Simulation summary

## Si$_{4}$C$_{3}$Ge in I-42m, #121, +0.8% [001] uniaxial strain
r2SCAN meta-GGA results
strain averaged over the two transverse directions: -0.194 %